Computed values

We ran DFT-r2SCAN on a pair of Ga_Te and Te_Ga antisite defects in Sc$_7$Ga$_2$Te$_2$ (Imm2) (charge: 0) and found that its energy required to interchange two atoms on nearby lattice sites is 0.72 eV.
When a pair of Ga_In and In_Ga antisite defects in CuAu-ordered In$_{0.5}$Ga$_{0.5}$Sb (charge: 0) is calculated with r²SCAN+rVV10, the energy required to interchange two atoms on nearby lattice sites is -0.10 eV.
When a pair of Si_Ti and Ti_Si antisite defects in Ti$_3$Si (P4$_2$/n) (charge: 0) is calculated with DFT-r2SCAN, the energy required to interchange two atoms on nearby lattice sites is 2.82 eV.
We ran DFT-r2SCAN on a pair of Al_Si and Si_Al antisite defects in CaAl$_2$SiO$_6$ (Cc) (charge: 0) and found that its energy required to interchange two atoms on nearby lattice sites is -0.64 eV.
When a pair of Ni_Pt and Pt_Ni antisite defects in Sc$_2$NiPtC (P4/mmm) (charge: 0) is calculated with DFT-r2SCAN, the energy required to interchange two atoms on nearby lattice sites is 1.67 eV.
When a pair of Ga_Mn and Mn_Ga antisite defects in MnGa$_3$ (P4$_2$/mnm) (charge: 0) is calculated with DFT-r2SCAN, the energy required to interchange two atoms on nearby lattice sites is 1.74 eV.
When a pair of Cu_Ge and Ge_Cu antisite defects in Cu$_8$Ge (I4/mmm) (charge: 0) is calculated with DFT-r2SCAN, the energy required to interchange two atoms on nearby lattice sites is -0.01 eV.
We ran DFT-r2SCAN on Co and Si on each other's sites in Nb4CoSi (P4/mcc) (charge: 0) and found that its energy required to interchange two atoms on nearby lattice sites is -0.45 eV.
We ran r²SCAN+rVV10 on Cd and Zn on each other's sites in CdZn3Te4 (P-43m) (charge: 0) and found that its energy required to interchange two atoms on nearby lattice sites is -0.06 eV.
We ran DFT-r2SCAN on a pair of Ca_Sn and Sn_Ca antisite defects in CaRhSn$_2$ (Cmcm) (charge: 0) and found that its energy required to interchange two atoms on nearby lattice sites is 2.12 eV.
We ran DFT-r2SCAN on a pair of Ni_Si and Si_Ni antisite defects in Ta$_3$Ni$_2$Si (Fd-3m) (charge: 0) and found that its energy required to interchange two atoms on nearby lattice sites is 1.08 eV.
We ran DFT-r2SCAN on a pair of S_Se and Se_S antisite defects in ordered ZnSe$_{0.75}$S$_{0.25}$ (R3m) (charge: 0) and found that its energy required to interchange two atoms on nearby lattice sites is -0.08 eV.